{"compound": "TiN(100) (clean surface)", "system": "bis(cyclopentadienyl)nickel adsorbed on a full inhibitor layer of aniline (bound by aniline → C6H6N* + ½ H2; 4.5 per nm²), less one molecule per cell,, lateral cell area: 1.78 nm²", "method": "transition-state theory on optB88-vdW//r²SCAN+rVV10", "remark": "not checked against measurements; with estimated vibrations", "Arrhenius E_des for intact molecular desorption at 250 °C [eV]": 0.74, "log10(k_des/s⁻¹) for molecular desorption at 150 °C": 7.9, "log10(k_des/s⁻¹) for molecular desorption at 250 °C": 9.6, "log10(k_des/s⁻¹) for molecular desorption at 350 °C": 10.7}
{"compound": "OH-terminated hexagonal La2O3(0001) at a coverage of 10.0 OH nm⁻²", "system": "MoF6 adsorbed, lateral cell area: 1.20 nm²", "method": "transition-state theory on HSE06-D3(BJ)//r²SCAN+rVV10", "remark": "not checked against measurements; includes a surface proton's move; the slab has a lower form; the surface has many forms, and lower ones may exist", "Arrhenius E_des for intact molecular desorption at 250 °C [eV]": 3.51, "log10(k_des/s⁻¹) for molecular desorption at 150 °C": -23.0, "log10(k_des/s⁻¹) for molecular desorption at 250 °C": -15.0, "log10(k_des/s⁻¹) for molecular desorption at 350 °C": -9.5, "log10(k_des/s⁻¹) for molecular desorption at 450 °C": -5.6}
{"compound": "amorphous WO3 with 4.1 OH per nm² (a model of tungsten's native oxide), carrying the product of O-H* + Ru(dmpd)2 → O-Ru(dmpd)* + Hdmpd", "system": "reaction Ru(dmpd)* + H2 → RuH(dmpd)* + H* (with that H on an atom that held the fragment), lateral cell area: 1.46 nm²", "method": "optB88-vdW//r²SCAN+rVV10", "remark": "not checked against measurements; an unconfirmed saddle; one patch of a glass that a learned potential made; the path was followed in a higher electronic state; the precursor's own reaction is doubtful", "activation energy from the adsorbed state [eV]": 1.49, "transition-state energy relative to the separated reactants [eV]": 1.08}
{"compound": "methylated amorphous SiO2 (a model of SiOCH), with 2.8 Si-CH3 and 1.4 OH per nm², carrying the product of O-H* + Mo(cht)(CO)3 → O-Mo(CO)3(cht·H)*", "system": "reaction Mo(CO)3(cht·H)* + H2 → MoH(CO)3(cht·H)* + H* (with that H on an atom that held the fragment), 1.45 nm² cell, gas at 10 Pa", "method": "transition-state theory on r²SCAN+rVV10", "remark": "not checked against measurements; a higher saddle may lie on the way; one patch of a glass that a learned potential made; the precursor's own reaction is doubtful; the slab may have a lower form; with estimated vibrations", "base-10 logarithm of the Arrhenius A factor for reaction from the adsorbed precursor state in s⁻¹ at 250 °C": 10.0, "log10[k(250 °C)/s⁻¹] for the adsorbed precursor state reacting": 0.4}
{"compound": "hydroxylated monoclinic HfO2(-111), with 2.3 terminal OH and 2.3 bridging OH per nm²", "system": "RuO4 adsorbed, 1.31 nm² cell, gas at 10 Pa", "method": "transition-state theory on rev-vdW-DF2//r²SCAN+rVV10", "remark": "not checked against measurements", "log10 of the equilibrium site occupancy (fraction of sites) by the intact molecule at 250 °C, neglecting reactions": -4.2}
{"compound": "Ru(0001), with a quarter layer of O in hcp hollows (2×2)", "system": "reaction Ru(EtCp)2 → C14H17Ru* + H* (by C-H scission, on the surface's metal atoms; Ru(EtCp)2 = bis(ethylcyclopentadienyl)ruthenium) at a full inhibitor layer of (dimethylamino)trimethylsilane (bound by SiMe3(NMe2) → SiC3H9* + C2H6N*; 1.1 per nm²), less one molecule per cell,, 1.76 nm² cell", "method": "r²SCAN+rVV10", "transition-state C–H distance (reacting atoms) [Å]": 1.65, "transition-state H–Ru distance (reacting atoms) [Å]": 1.73, "transition-state C–Ru distance (reacting atoms) [Å]": 2.11}
{"compound": "amorphous Si3N4 with 4.3×10¹⁴ cm⁻² NH2 and 4.3×10¹⁴ cm⁻² NH", "system": "reaction [C6H5O]* + MoCl5 → Cl* + [C6H5O]MoCl4 at a full inhibitor layer of phenol (bound by phenol → C6H5O* + H*; 1.7 per nm²), less one molecule per cell,, lateral cell area: 1.16 nm²", "method": "HSE06-D3(BJ)//r²SCAN+rVV10", "remark": "not checked against measurements; its edge-sharing tetrahedra may be unusually reactive; one patch of a glass that a learned potential made; the slab has a lower form", "reaction energy before product desorption, relative to the separated reactants [eV]": -1.06, "reaction energy to the fully separated products, referenced to the separated reactants [eV]": -0.03}
{"compound": "clean Mo(110) surface", "system": "tris(tert-butoxy)(hydroxy)silane adsorbed on a full inhibitor layer of butanethiol (bound by BuSH → C4H9S* + ½ H2; 5.9 per nm²), less one molecule per cell,, lateral cell area: 1.54 nm²", "method": "r²SCAN+rVV10", "minimum distance between hydrogen atoms of the molecule and hydrogen atoms of the inhibitors [Å]": 2.01, "precursor Si height above the top non-hydrogen atom of the undisturbed layer [Å]": 2.4, "sum of the Bader net atomic charges over the adsorbed molecule [e]": 0.00}
{"compound": "clean Cu(111) surface", "system": "reaction Hf(MeCp)2Me2 → Hf(MeCp)2Me* + Me* (Hf(MeCp)2Me2 = dimethylbis(methylcyclopentadienyl)hafnium) at a full inhibitor layer of butanethiol (bound by BuSH → C4H9S* + ½ H2; 6.1 per nm²), less one molecule per cell,, lateral cell area: 1.48 nm²", "method": "r²SCAN+rVV10", "remark": "not checked against measurements; a product has no bond to the surface, and might desorb; a surface atom is drawn up, over an unknown barrier; the inhibitors move aside, over an unknown barrier", "reaction energy before product desorption, relative to the separated reactants [eV]": 1.71}
{"compound": "amorphous Ta2O5 with 4.7 OH per nm², carrying the product of O-H* + Ru(dmpd)2 → O-Ru(dmpd)* + Hdmpd", "system": "H2 adsorbed, 1.27 nm² cell", "method": "optB88-vdW//r²SCAN+rVV10", "remark": "not checked against measurements; one patch of a glass that a learned potential made; the precursor's own reaction is doubtful; the reference surface relaxed to a lower form; the slab has a lower form", "E_ads of the molecule (negative = bound) [eV]": -0.35}
{"compound": "(2×1)-reconstructed Si(100) with each dimer capped by one NH2 and one H (NH2 groups all on the same side of the row)", "system": "reaction [C4H9S]* + Ru(tmm)(CO)3 → [C4H9S]Ru(tmm)(CO)2* + CO (Ru(tmm)(CO)3 = tricarbonyl(trimethylenemethane)ruthenium) at a full inhibitor layer of butanethiol (bound by BuSH + NH2* → C4H9S* + NH3; 3.4 per nm²), lateral cell area: 1.18 nm²", "method": "HSE06-D3(BJ)//r²SCAN+rVV10", "remark": "not checked against measurements", "reaction energy before product desorption, relative to the separated reactants [eV]": 0.76, "reaction energy to the fully separated products, referenced to the separated reactants [eV]": 0.77}
{"compound": "amorphous Al2O3 surface with an OH density of 7.2 nm⁻²", "system": "reaction O-H* + MoO2(acac)2 → O-MoO2(acac)* + Hacac (MoO2(acac)2 = bis(acetylacetonato)dioxomolybdenum) at a full inhibitor layer of acetylacetone (enol) (bound by Hacac + OH* → C5H7O2* + H2O; 3.6 per nm²), 1.11 nm² periodic slab, gas held at 10 Pa", "method": "transition-state theory on optB88-vdW//r²SCAN+rVV10", "remark": "not checked against measurements; crowded by its periodic images; one patch of a glass that a learned potential made; the slab has a lower form; with estimated vibrations", "Arrhenius activation energy of the reaction from the adsorbed state at 250 °C [eV]": 2.36, "log10[k(250 °C)/s⁻¹] for the adsorbed precursor state reacting": -12.6}
{"compound": "clean W(110) surface", "system": "reaction MoO2(acac)2 → C10H13MoO6* + H* (by C-H scission; MoO2(acac)2 = bis(acetylacetonato)dioxomolybdenum) at a full inhibitor layer of aniline (bound by aniline → C6H6N* + ½ H2; 2.7 per nm²), less one molecule per cell,, lateral cell area: 1.48 nm²", "method": "rev-vdW-DF2//r²SCAN+rVV10", "remark": "not checked against measurements", "transition-state energy relative to the separated reactants [eV]": -3.40, "activation energy from the adsorbed state [eV]": 0.92, "ETS(inhibited) − ETS(uninhibited), each at its best site [eV]": 2.02, "reaction energy before product desorption, relative to the separated reactants [eV]": -4.13}
{"compound": "Si0.5Ge0.5(100), with OH on each dimer's Si and H on its Ge, on alternate sides of the row versus amorphous Si3N4 with 4.3 NH2 and 4.3 NH per nm²", "system": "initial uptake of MoF6 with no inhibitor, partial pressure of the precursor: 10 Pa", "method": "transition-state theory on r²SCAN+rVV10 (no better than guessing on published processes)", "remark": "this method missed its lab check on sticking probabilities; first steps on ideal surfaces, not a film's selectivity; one patch of a glass that a learned potential made; the slab has a lower form; this approach missed its lab check on selectivity", "base-10 logarithm of the ratio of the uptake rate on hydroxylated SiGe to that on Si3N4 at 250 °C": -0.2, "base-10 logarithm of the ratio of the uptake rate on hydroxylated SiGe to that on Si3N4 at 400 °C": 0.0, "base-10 logarithm of the ratio of the uptake rate on hydroxylated SiGe to that on Si3N4 at 550 °C": 0.0}
{"compound": "model Ru native oxide: disordered RuO2 overlayer on Ru(0001), 3.8 OH per nm²", "system": "H2 adsorbed on a full inhibitor layer of bis(dimethylamino)dimethylsilane (bound by SiMe2(NMe2)2 + H* → SiC4H12N* + C2H7N; 1.9 per nm²), 1.57 nm² periodic slab, gas held at 10 Pa", "method": "transition-state theory on rev-vdW-DF2//r²SCAN+rVV10", "remark": "r2SCAN+rVV10 missed its lab check on layers' densities and losses; its electronic state is in doubt; one patch of a glass that a learned potential made; the reference surface relaxed to a lower form", "log10 of the equilibrium site occupancy (fraction of sites) by the intact molecule at 250 °C, neglecting reactions": -8.2}
{"compound": "wurtzite CoO(0001) with 5.7 bridging OH per nm² (a model of native cobalt oxide)", "system": "reaction O-H* + HfCp(NMe2)3 → O-Hf(NMe2)3* + CpH (HfCp(NMe2)3 = (cyclopentadienyl)tris(dimethylamido)hafnium), 1.40 nm² periodic slab, gas held at 10 Pa", "method": "transition-state theory on HSE06-D3(BJ)//r²SCAN+rVV10", "remark": "r2SCAN+rVV10 missed its lab check on sticking probabilities; a higher saddle may lie on the way; a lower path may exist; includes a rearrangement of the surface; with estimated vibrations", "log10[k(250 °C)/s⁻¹] for the adsorbed precursor state reacting": 3.8}